According to GGA-PBE, the Co (110) surface [Fm-3m] (3.7 Å thick film) has a mean distance to the nearest neighbour of 2.322 Å, a distance between the film's outermost nuclei of 2.267 Å and a shortest distance between two atoms of 2.267 Å.
According to GGA-PBEsol, a neutral Pt vacancy in Pt [Fm-3m] (27-atom cell, from the pure elements) (remark: doubtful) has a defect formation energy of 0.91 eV. As measured, Pt (Fm-3m) has a vacancy formation energy of 1.5 eV (approximate).
According to PET-OMat-S+D3(BJ) (machine-learned potential), ordered Cd0.5Zn0.5S [P3m1] has a volume of 22.2 Å³ per atom.
At the GGA-PBE level, the ScZnInO4 (11-20) surface [R3m] (6.9 Å thick film) shows an electron affinity of 3.75 eV.
According to r²SCAN, Ru9Rh [P-6m2] has a density of states within about 0.4 eV of the Fermi level of 0.841 states/eV per atom.
According to PBE+D3(BJ), the B1 InAs (001) surface (8.5 Å thick film) (remark: doubtful: it includes the strain energy of another functional's geometry) has a surface energy of 0.64 J/m². Experimentally, InAs (F-43m) has a surface energy of 0.43 J/m² (single crystal, (110) face, indentation).
According to GGA-PBEsol, a Li dopant on a Ni site in NiO [Fm-3m] (doped with 12.5% lithium) (remark: not the ground state) has a mean distance from the doped site to its 6 nearest neighbours of 2.050 Å.
According to GGA-PBE, a slab model of the (110) surface of NiZn (roughly 12 Å in thickness, outermost Zn sites occupied by Mn) (remark: doubtful) has a density of states within about 0.2 eV of the Fermi level of 0.513 states/eV per atom.